Calculated properties

Task: estimate the BEEF-vdW on rescaled rev-vdW-DF2 geometries result for As-doped Rh(111) (one substitutional dopant, site 2.2 Å below the surface) (remark: the same calculation in rev-vdW-DF2 missed its lab check on pure metals).
Answer: ΔE for host + AsH3(g) → host with As in place of one Rh + 3/2 H2(g) + Rh(s) -0.95 eV and segregation energy E_seg with respect to the same type of site at a depth of 4.3 Å (negative if this site is favoured) -0.19 eV

Q: What does ωB97M-V//ωB97X-D3(BJ) give for the appearance of Br⁺ from gaseous ZrCl2Br under electron impact (co-products: ZrCl2 + 2 e⁻) (remark: not checked against measurements)?
A: The reaction threshold energy from thermochemistry at 0 K is 16.23 eV.

Q: What does B2GP-PLYP-D3(BJ)//ωB97X-D3(BJ) give for the gas-phase dissociation BHEt2 → BEt2 + H (remark: not checked against measurements)?
A: The BDE at 0 K is 4.33 eV.

Task: estimate the optB88-vdW//rev-vdW-DF2 result for layer of H adatoms on the Si-terminated (10-12) surface of TaSi2 (in-plane cell area 1.53 nm²) (remark: not checked against measurements; the surface itself rearranges; at best metastable in rev-vdW-DF2).
Answer: average formation energy per adsorbed species at 23.6 per square nanometre, relative to H2 in the gas phase -0.05 eV